DFT results

compound; space group; functional; formation enthalpy [eV atom⁻¹]
TlInTeO6; P321, #150; r2SCAN meta-GGA; -1.25
DyFeRuSiC; Amm2; r2SCAN meta-GGA; -0.58
LaY2BiTa2O12; P2/c; r2SCAN meta-GGA; -3.07
Fe6Be2N; Fm-3m, #225; r2SCAN meta-GGA; 0.01
Hf5Pb3; P63/mcm, #193; r2SCAN meta-GGA; -0.12
Mg4HgAl2Te8; I-4m2; r²SCAN+rVV10; -0.73
Ta3N; C2/c, #15; r2SCAN meta-GGA; -0.77
CsScHf3Zr8N16; R3m, #160; r2SCAN meta-GGA; -1.72
Pt5InTe2; I4/mmm; r2SCAN meta-GGA; -0.42
η-phase Ti4Fe2O; -; r2SCAN meta-GGA; -0.96
Ni3Be2Zn2; I4/mmm, #139; r2SCAN meta-GGA; -0.33
Ta3W2SiB2; I4cm, #108; r2SCAN meta-GGA; -0.58